DFT results

We ran r2SCAN+rVV10 on the reaction Si3H8(g) + H* → Si2H5* + SiH4(g) (exchange with a surface group; the molecule's Si atom gives one of its own H atoms to the leaving group, and takes the surface's) at a surface Ge atom next to Si on Si(001) surface with a 2×1 surface unit cell and H termination (2.36 nm² surface cell) and found that its lower bound on the imaginary mode frequency at the first-order saddle point is 107 cm⁻¹.
We ran r2SCAN+rVV10 on the etch step (*Si)SiCl3 + HF(g) + H2O(g) → *SiH + H2O(g) + SiCl3F(g) (HF breaking the last Si-Si back bond, with H2O as the proton's relay) on Si(111) with one H bonded to every outermost Si atom (1.15 nm² surface cell) (remark: the saddle covers only a later part of the step) and found that its lower bound for the TS imaginary mode (magnitude) is 141 cm⁻¹.